crystal & symmetry & system & theory & result \\
\hline
HfTiS2Se2 & - & sheet, +1.5% uniaxial strain along a shortest lattice vector & PET-OMAD-S (machine-learned potential) & E(ε) − E(0) 1.643 meV atom⁻¹; uniaxial stress (tension positive) 0.961 N/m \\
Hf₂NiTlF₁₁ & P-1, #2 & - & PBE+U & length of lattice vector a 5.506 Å; length of lattice vector b 5.742 Å; c-axis lattice parameter 7.751 Å \\